First-principles data

| Compound | Space group | System | Functional | Ionization energy [eV] |
|---|---|---|---|---|
| (0001) ordered Sn0.5Ge0.5 surface | R-3m | 14.4 Å thick hydrogen-passivated film | DFT (LDA) | 4.35 |
| GeAsSe | Pnna | 2D slab, 2-layer stack | rev-vdW-DF2 | 5.75 |